When a W substitutional on C ($\mathrm{W_{C}}$) in 4H-SiC (P6$_3$mc) (4H, C h-site, q = 0, off-site relaxed W, akin to an interstitial plus adjacent vacancy, directional average) is calculated with HSE06 (partly with r2SCAN force constants) + T-matrix and Boltzmann transport (remark: the same calculation in r2SCAN missed its lab check; from a small supercell, whose images affect the defect strongly), the critical defect density n$_c$ for a 10% loss of lattice thermal conductivity (LTC) at 300 K is 6e+17 cm⁻³ and the critical defect density n$_c$ for a 50% loss of lattice thermal conductivity (LTC) at 300 K is 1.5e+19 cm⁻³.